rev-vdW-DF2 on r2SCAN+rVV10 geometries gives a lone S atom on free-standing graphene missing two adjacent carbon atoms (remark: barely checked against measurements) an energy relative to an adatom on the pristine sheet (at its deepest site) of -4.86 eV. RPBE-D3(0) on r2SCAN+rVV10 geometries gives one Se atom on a free-standing trigonal prismatic (1H) WS2 monolayer with one top-plane S atom removed (remark: barely checked against measurements) an energy relative to an adatom on the pristine sheet (at its deepest site) of -3.58 eV.